Calculated properties

Q: What does DD-PBE0 on HSE06 geometries give for Fe substituting for In (Fe_In) in bixbyite In2O3 (Ia-3) (charge +2, spin 3/2, on the In site with 6 O at a mean 2.18 Å, about S6 symmetry, nucleus: In with 6 O at 2.17 to 2.23 Å, 5.07 Å from the atom with the most spin, mean of 6 alike)?
A: The quadrupolar coupling constant CQ of ¹¹⁵In is 158 MHz and the site spin magnetisation (Voronoi-cell integration) is 0.000 electrons.

Task: estimate the DD-PBE0 on HSE06 geometries result for Rh substituting for Ga (Rh_Ga) in monoclinic InGaZnO4 (P2/m) (Ga and Zn ordered in rows, charge +1, spin 1/2, about Cs symmetry, nucleus: In with 6 O at 2.16 to 2.23 Å, 4.98 Å from the atom with the most spin, mean of 2 alike).
Answer: quadrupolar coupling constant CQ of ¹¹⁵In 189 MHz and site spin magnetisation (Voronoi-cell integration) 0.000 electrons